DFT results

| Crystal | Space group | Case | Method | Remark | Result |
|---|---|---|---|---|---|
| NiW<sub>5</sub>Nb<sub>6</sub> | Immm | - | SevenNet-0 (machine-learned potential) | without LO-TO splitting | maximum zone-center phonon frequency (no LO-TO splitting) 226 cm-1 |
| TiMg<sub>6</sub>O<sub>8</sub> | Fm-3m | uniaxially strained by +1% along [001] | CAM-B3LYP | without LO-TO splitting | maximum zone-center phonon frequency (no LO-TO splitting) 701 cm-1 |
| Ru<sub>2</sub>ZrN | P4/nmm | - | PET-OMat-S (machine-learned potential) | - | lowest Γ-point phonon frequency excluding acoustic modes (imaginary reported as negative) 76.49 cm-1 |
| ZnSr<sub>2</sub>O<sub>2</sub>Cl<sub>2</sub> | C2/m | - | GGA-PBEsol | - | cell volume per atom 20 Å^3/atom |